Fe5Ga3Sn2 [Cmcm]
functional: r²SCAN
mean Bader basin volume (Fe): 13.0 Å³
mean Bader basin volume (Ga): 16.1 Å³
mean Bader basin volume (Sn): 20.1 Å³

In₁₁Sb₃O₂₄ [P1]
functional: r²SCAN
elastic constant (C45): 3.1 GPa
elastic constant (C46): 1.1 GPa
elastic constant (C56): 8.7 GPa

ZrIrZn₂ [Pmmn]
functional: r²SCAN
unscreened plasma energy of free electrons: 4.23 eV
least unscreened plasma energy over polarisations: 3.89 eV
lowest plasmon: 15.73 eV
sunlight absorbed by an opaque piece: 48 %
daylight through a 10 nm film: 17 %
width of hyperbolic range: 0.00 eV

Sr₂Ag₂Au [C2/m]
functional: r²SCAN
mean Bader basin volume (Sr): 21.4 Å³
mean Bader basin volume (Ag): 32.3 Å³
mean Bader basin volume (Au): 31.7 Å³

C6H6AgClN4O4 [P-1]
functional: r²SCAN+rVV10
electrons per atom (filled shells, Ag 4d): 9.8
band centre from the valence band top (filled shells, Ag 4d): -2.10 eV
electrons per atom (filled shells, C 2p): 2.8
band centre from the valence band top (filled shells, C 2p): -5.46 eV
electrons per atom (filled shells, O 2p): 4.7
band centre from the valence band top (filled shells, O 2p): -4.33 eV

Ba₈RhAu₂In [P2/m]
functional: r²SCAN
mean Bader charge (Ba): 0.93 e
mean Bader charge (Rh): -2.01 e
mean Bader charge (Au): -1.68 e
mean Bader charge (In): -2.05 e

MgFeO₃ [R3̄]
functional: r²SCAN+U
formation energy: -1.98 eV per atom

V(SO₄)F [P1̄]
functional: r²SCAN+U
mean Bader basin volume (V): 7.9 Å³
mean Bader basin volume (S): 3.4 Å³
mean Bader basin volume (O): 15.0 Å³
mean Bader basin volume (F): 13.9 Å³

ScPt₂Cu [I4/mmm]
functional: r²SCAN
mean Bader charge (Sc): 1.68 e
mean Bader charge (Pt): -0.91 e
mean Bader charge (Cu): 0.13 e

Gd₃Mg₃PtGe₂ [P6̄2m]
functional: r²SCAN
mean Bader charge (Gd): 1.43 e
mean Bader charge (Mg): 1.46 e
mean Bader charge (Pt): -3.82 e
mean Bader charge (Ge): -2.42 e

C₁₄H₁₃NO₆ [P1̄]
functional: r²SCAN+rVV10
energy above hull: 211 meV/atom
cohesive energy: 5.09 eV/atom
density: 1.61 g/cm³

NaCmPo2 [R-3m]
functional: r²SCAN+rVV10
volume: 34.4 Å³ per atom

ZnIn₂SnAs₄ [I4̄2m]
functional: r²SCAN+rVV10
electron mass (in the ab plane): 0.024 m_e
electron mass (along c): 0.027 m_e

EuTiO₃Br [C2/m]
functional: r²SCAN
magnetisation: 0.72 T

YIr₂O₆ [P3̄1m]
functional: r²SCAN
net magnetic moment: 0.00 μB per atom

Ac₄O₂Se₃F₂ [P3̄m1]
functional: r²SCAN
energy above hull: 8 meV/atom
cohesive energy: 6.04 eV/atom
density: 7.88 g/cm³
formation energy with spin-orbit coupling: -3.383 eV/atom

Rb₂NaTlF₆ [Fm3̄m]
functional: r²SCAN
bulk modulus: 42 GPa

SnV5(PO4)6 [P1]
functional: r²SCAN+U
states at the Fermi level: 0.23 per eV per atom

Ba₂CaAu₂ [P4/mbm]
functional: r²SCAN
interband ε2 (3 eV): 1.7
interband ε2 (5 eV): 6.3

C₁₀H₈Cl₂CuN₂ [P1̄]
functional: r²SCAN+rVV10
nearest neighbours (H–C): 1.08 Å
nearest neighbours (N–C): 1.33 Å
nearest neighbours (N–Cu): 2.02 Å
nearest neighbours (Cu–Cl): 2.26 Å

Sc2MgCu3 [P-3m1]
functional: r²SCAN
permittivity at 633 nm (ε1): -5.8
permittivity at 633 nm (ε2): 7.6

C₃₀H₃₈O₆ [P1̄]
functional: r²SCAN+SOC
valence spin splitting: 0.00 meV
valence spin splitting coefficient α: 0.00 eV Å
conduction spin splitting: 0.00 meV
conduction spin splitting coefficient α: 0.00 eV Å

Ca₃Ni₂Ge₄ [C2/m]
functional: r²SCAN
plasma frequency: 3.37 eV
rms Fermi velocity: 4.14 ×10⁵ m/s
resistivity times mean free path: 19.9 ×10⁻¹⁶ Ω m²
lowest plasma frequency: 2.12 eV
highest plasma frequency: 4.36 eV
resistivity times mean free path along best axis: 11.7 ×10⁻¹⁶ Ω m²

AgAsO₂ [C2]
functional: r²SCAN
field gradient Vzz (Ag): -6.30 ×10²¹ V/m²
field gradient's asymmetry (Ag): 0.89
field gradient Vzz (As): -26.6 ×10²¹ V/m²
field gradient's asymmetry (As): 0.52
quadrupole coupling size (As): 200 MHz
highest NQR line (As): 104 MHz

Bi₂CuRuO₆ [P2₁/c]
functional: r²SCAN
net magnetic moment: 0.00 μB per atom

Hf₅Mn₄Zn [P4/mmm]
functional: r²SCAN
nearest neighbours (Hf–Mn): 2.70 Å
nearest neighbours (Hf–Zn): 2.86 Å

Sr₄Pd₂Ag₅ [P2/m]
functional: r²SCAN
interband ε2 (3 eV): 5.8
interband ε2 (5 eV): 3.0

Sc₅NiCu₄ [P4/mmm]
functional: r²SCAN
unscreened plasma energy of free electrons: 5.08 eV
least unscreened plasma energy over polarisations: 4.34 eV
lowest plasmon: 13.11 eV
plasmonic quality −ε1/ε2 at 633 nm: 0.36
sunlight absorbed by an opaque piece: 39 %
daylight through a 10 nm film: 52 %

BaAl₂P₂ [P2₁/c]
functional: r²SCAN
elastic constant (C44): 45.0 GPa
elastic constant (C55): 39.5 GPa
elastic constant (C66): 30.0 GPa
elastic constant (C15): -17.2 GPa
elastic constant (C25): 6.9 GPa
elastic constant (C35): -5.6 GPa

CsHBrCl [Ima2]
functional: r²SCAN+rVV10
energy above hull: 3 meV/atom
cohesive energy: 2.84 eV/atom
density: 3.30 g/cm³

Ba₂Pd₄In₃Sb [P4̄m2]
functional: r²SCAN
absorption of a small sphere in water (400 to 700 nm): 32 μm²/μm³
absorption of a small sphere in water (700 to 1350 nm): 4.5 μm²/μm³

Sr3AuIn3Ge2 [P-62m]
functional: r²SCAN
states at the Fermi level per eV per atom of its element (Sr 4d): 0.16
states at the Fermi level per eV per atom of its element (Au 5d): 0.063
states at the Fermi level per eV per atom of its element (In 5s): 0.076
states at the Fermi level per eV per atom of its element (In 5p): 0.18
states at the Fermi level per eV per atom of its element (Ge 4s): 0.032
states at the Fermi level per eV per atom of its element (Ge 4p): 0.22